DFT results

Task: estimate the r2SCAN result for a V_{Hg}⁰ center (site 4 of 4) in MgHg4Zn3S8 (space group P3m1) (relative to the pure elements, supercell of 48 atoms).
Answer: ΔE_f 2.65 eV

Q: What does PBEsol give for a neutral Ta vacancy (site 2 of 2) in HfTa3C4 (space group I4/mmm) (32-atom cell, from the pure elements)?
A: The ΔE_f is 5.35 eV.

Task: estimate the GAM result for a W_{Al}⁰ center in W5AlN6 (space group P3m1) (relative to the pure elements, supercell of 48 atoms) (remark: doubtful: it includes the strain energy of another functional's geometry).
Answer: ΔE_f 2.17 eV

Task: estimate the HSE06 result for a V_{Hf}⁰ center in HfZr2O (space group Pnna) (relative to the pure elements, supercell of 32 atoms) (remark: doubtful: it includes the strain energy of another functional's geometry).
Answer: ΔE_f 3.11 eV

Q: What does PBEsol give for a S_{Tl}⁰ center (6-fold site) in shandite-type Pd3Tl2S2 (relative to the pure elements, supercell of 28 atoms)?
A: The ΔE_f is 1.28 eV.

Q: What does AM05 give for a V_{Yb}⁰ center in YbMn2Ge2 (space group I4/mmm) (relative to the pure elements, supercell of 25 atoms) (remark: doubtful: it includes the strain energy of another functional's geometry)?
A: The ΔE_f is 3.62 eV.

Task: estimate the PBEsol result for a V_{Cu}⁰ center (next to 1 Au, 1 In and 6 Sn) in Au2Cu3InSn6 (space group R-3) (relative to the pure elements, supercell of 24 atoms).
Answer: ΔE_f 0.13 eV

Q: What does MS-PBEl give for a Sn_{i}⁰ center in Mg6Sn5Bi (space group C2/m) (relative to the pure elements, supercell of 24 atoms) (remark: doubtful: it includes the strain energy of another functional's geometry)?
A: The ΔE_f is 1.88 eV.

Task: estimate the PBEsol result for a V_{Se}⁰ center (site 6 of 6) in beta-KP2BiSe6 (relative to the pure elements, supercell of 40 atoms).
Answer: ΔE_f 0.99 eV

Task: estimate the HSE06 result for an Y_{Zn}⁰ center in Y4AgZn (space group P4/mmm) (relative to the pure elements, supercell of 24 atoms) (remark: doubtful: it includes the strain energy of another functional's geometry).
Answer: ΔE_f 2.22 eV

Task: estimate the PBEsol result for a neutral N vacancy (next to 1 Nb and 5 W) in NbWCN (space group Cm) (24-atom cell, from the pure elements).
Answer: ΔE_f 4.05 eV

Q: What does r2SCAN+D3(BJ)-ATM give for a V_{Y}⁰ center in YPt4GaAl2 (space group R-3m) (relative to the pure elements, supercell of 32 atoms) (remark: doubtful: it includes the strain energy of another functional's geometry)?
A: The ΔE_f is 5.90 eV.

Task: estimate the SevenNet-l3i5 (machine-learned potential) result for a V_{O}⁰ center in SrZrTeO6 (space group P312) (relative to the pure elements, supercell of 27 atoms).
Answer: ΔE_f 2.94 eV

Q: What does PBEsol+D3(BJ) give for an In_{Al}⁰ center in In3Al2N5 (space group R-3m) (relative to the pure elements, supercell of 70 atoms) (remark: doubtful: it includes the strain energy of another functional's geometry)?
A: The ΔE_f is 2.77 eV.

Q: What does HSE06 give for a neutral Sr vacancy in KSrBr3 (space group R-3) (30-atom cell, from the pure elements)?
A: The ΔE_f is 8.04 eV.

Q: What does HSE06 give for a neutral Cs vacancy in CsLuTe2 (space group R-3m) (28-atom cell, from the pure elements) (remark: doubtful: it includes the strain energy of another functional's geometry)?
A: The ΔE_f is 2.53 eV.

Task: estimate the PET-OMat-S (machine-learned potential) result for a neutral Ba interstitial in BaBiSe3 (space group P-1) (30-atom cell, from the pure elements).
Answer: ΔE_f -1.13 eV

Task: estimate the GAM result for a Nb_{Ti}⁰ center (site 1 of 3) in NbTi5Si6 (space group Immm) (relative to the pure elements, supercell of 24 atoms) (remark: doubtful: it includes the strain energy of another functional's geometry).
Answer: ΔE_f 0.10 eV

Task: estimate the rVV10 result for a V_{S}⁰ center (site 6 of 7) in Hf3TiS7Se (space group Cm) (relative to the pure elements, supercell of 36 atoms).
Answer: ΔE_f 3.13 eV

Task: estimate the LDA result for a V_{Ge}⁰ center (site 7 of 7) in Sn7Ge7Si2 (space group P3m1) (relative to the pure elements, supercell of 48 atoms) (remark: doubtful: it includes the strain energy of another functional's geometry).
Answer: ΔE_f 1.95 eV

Task: estimate the OFR2 result for an In_{Sc}⁰ center in ScInN2 (space group P-4m2) (relative to the pure elements, supercell of 32 atoms) (remark: doubtful: it includes the strain energy of another functional's geometry).
Answer: ΔE_f 3.36 eV

Task: estimate the PBEsol result for a Mg_{i}⁰ center in Mg2CdHgTe4 (space group I-4) (relative to the pure elements, supercell of 32 atoms).
Answer: ΔE_f -0.43 eV

Task: estimate the PBEsol result for a neutral Al interstitial in LaFeAl11 (space group P-1) (26-atom cell, from the pure elements).
Answer: ΔE_f 2.23 eV

Task: estimate the HSE06 result for a V_{La}⁰ center (next to 1 As, 3 S and 2 Sn) in La4SnAsS2 (space group P2/m) (relative to the pure elements, supercell of 32 atoms) (remark: doubtful: it includes the strain energy of another functional's geometry).
Answer: ΔE_f 4.06 eV

Q: What does r2SCAN+D3(BJ) give for a neutral S vacancy (site 2 of 5) in Ga8Se3S5 (space group P1) (32-atom cell, from the pure elements)?
A: The ΔE_f is 3.62 eV.

Task: estimate the PBEsol result for a V_{Y}⁰ center (next to 8 Pt, 2 Sc and 4 Y) in Y5ScPt6 (space group C2/m) (relative to the pure elements, supercell of 24 atoms).
Answer: ΔE_f 2.15 eV

Task: estimate the PET-MAD-S 1.6 (machine-learned potential) result for a V_{Ti}⁰ center in TiNbMo2 (space group Fm-3m) (relative to the pure elements, supercell of 32 atoms).
Answer: ΔE_f 4.41 eV

Q: What does HSE06 give for a neutral Bi vacancy (site 1 of 2) in Y5SbBi4 (space group Immm) (30-atom cell, from the pure elements) (remark: doubtful: it includes the strain energy of another functional's geometry)?
A: The ΔE_f is 3.16 eV.

Task: estimate the LDA result for a V_{Zn}⁰ center (site 5 of 5) in La2Zn7Ga (space group P-4m2) (relative to the pure elements, supercell of 30 atoms).
Answer: ΔE_f 1.40 eV

Q: What does TM give for a neutral Au interstitial in Ba2Au6Ge3 (space group P31m) (33-atom cell, from the pure elements) (remark: doubtful: it includes the strain energy of another functional's geometry)?
A: The ΔE_f is -0.79 eV.

Q: What does MACE-MPA-0 (machine-learned potential) give for a Li_{i}⁰ center in Y6ScGaN8 (space group R-3m) (relative to the pure elements, supercell of 48 atoms)?
A: The ΔE_f is 1.24 eV.

Q: What does TM give for an Al_{Ag}⁰ center (next to 5 Ag, 5 Al and 2 Y) in YAg7Al5 (space group C2) (relative to the pure elements, supercell of 26 atoms) (remark: doubtful: it includes the strain energy of another functional's geometry)?
A: The ΔE_f is 0.22 eV.